Task: estimate the SCAN result for GaSi2GeC3N (Pm).
Answer: theoretical band gap 2.79 eV

Task: estimate the HSEsol result for Ba2CaRuFe2O9 (P-3m1).
Answer: theoretical band gap 0.00 eV